crystal & space group & functional & volume [Å³ per atom] \\
\hline
Ba$_2$Ca$_2$OSe$_2$F$_2$ & I4/mmm, no. 139 & r2SCAN & 22.3 \\